Calculated properties

Li3PmTm2Te6 (lithium promethium thulium telluride) (C2/m) by r2SCAN+rVV10 => distance to the next valence band 0.00 eV
C8H12Cd2O11 (P-1) by r2SCAN+rVV10 => electron mass (at 10° from b) 3.9 m_e, electron mass (at 28° from the normal to the bc plane) 9.7 m_e, electron mass (at 10° from [1−11]) 15 m_e
Zr4AuC3 (P63/mmc) by DFT (r2SCAN) => net spin moment (with spin-orbit coupling) 0.00 μB per formula unit
Mg-Ti-Pt compound Mg3TiPt2 (Fd-3m) by DFT (r2SCAN) => quadrupole coupling size (Ti) 28.2 MHz, highest NQR line (Ti) 6.05 MHz
Ba2As3O6Br (P2_1/m) by DFT (r2SCAN) => energy above hull 0.0 meV/atom, cohesive energy 4.64 eV/atom, density 4.57 g/cm³
Ce3Th2PaN6 (cerium thorium protactinium nitride) (C2/m) by DFT (r2SCAN) => sizes of spin moments (with spin-orbit coupling, Ce) 0.71 μB
Zr4GaSi (I422) by DFT (r2SCAN) => formation energy -0.68 eV per atom
LaAuAsO (P4/nmm) by DFT (r2SCAN) => quadrupole coupling size (As) 42.4 MHz, highest NQR line (As) 21.2 MHz, field gradient Vzz (O) 0.48 ×10²¹ V/m², field gradient's asymmetry (O) 0.00, quadrupole coupling size (O) 0.297 MHz, highest NQR line (O) 0.089 MHz
Cr2O3 (R-3c) by r2SCAN+U => bulk modulus 233 GPa [experimental value: bulk modulus = 232.5 GPa]
Sr2AgGe (strontium silver germanide) (P2_1/m) by DFT (r2SCAN) => unscreened plasma energy of free electrons 2.32 eV, least unscreened plasma energy over polarisations 1.56 eV, lowest plasmon 10.85 eV, plasmonic quality −ε1/ε2 at 633 nm 0.17, sunlight absorbed by an opaque piece 53 %, daylight through a 10 nm film 38 %
RbSrI2Cl (P4/mmm) by r2SCAN+rVV10 => hole mass (in the ab plane) 0.93 m_e, hole mass (along c) 44 m_e
Na2PbHfTe4 (sodium lead hafnium telluride) (P2/m) by r2SCAN+rVV10 => electron density of states mass 1.4 m_e, effective density of conduction states at 300 K 4.4e+19 per cm³, distance to the next conduction band 1.13 eV, hole mass 0.50 m_e, hole density of states mass 0.62 m_e, effective density of valence states at 300 K 1.2e+19 per cm³